DFT results

Ga5AlP4As2 (P3m1) | HSE06 hybrid DFT | calculated band gap Eg 1.10 eV
HgAl4As4S (R3m) | r2SCAN+D3(BJ) | me* 0.17 m₀
TiAgIn (P63/mmc) | DFT (PBEsol) | elastic constant C33 185.4 GPa | elastic constant C44 41.51 GPa | Drude plasma energy ħω_p averaged over directions 3.903 eV | basal-plane Drude plasma energy ħω_p 2.368 eV | c-axis Drude plasma frequency 5.873 eV | ρ × λ (directional average) 10.66 10⁻¹⁶ Ω m²
HfNbRuN3 (P312) | r2SCAN+rVV10 | electronic density of states near the Fermi level (within about 0.4 eV) 0.519 states/eV per atom